First-principles data

amorphous InGaZnO4, Ga atom (bonded to 4 O at 1.81 to 1.92 Å), defect-free, quenched sample 2 by LAK on r²SCAN geometries (remark: such values missed their lab check; a learned potential made the glass) → ⁷¹Ga quadrupole coupling constant (C_Q) -16.4 MHz
amorphous Ga2O3, Ga atom (neighbours O at 1.76, 1.83, 1.86 and 1.90 Å; nearest metal Ga at 2.71 Å; 3.0 Å from the defect) at an O vacancy (charge +2; the missing O was bonded to 3 Ga; nearest metals Ga at 2.1 Å, Ga at 2.4 Å, Ga at 3.0 Å, Ga at 3.2 Å and Ga at 3.5 Å) by LAK on r²SCAN geometries (remark: such values missed their lab check; a learned potential made the glass; the structure isn't a minimum in HSE06; includes a lasting rearrangement of the glass) → ⁷¹Ga quadrupole coupling constant (C_Q) -24.9 MHz, electric field gradient asymmetry parameter 0.28